Calculations on Ruddlesden-Popper Ba2SnO4 ([001], [100] shear strain component = +1.5%) with PBEsol0 yield a calculated direct band gap of 5.740 eV, an energy difference ΔE with respect to the unstrained lattice of 0.515 meV/atom and a shear stress of 0.693 GPa.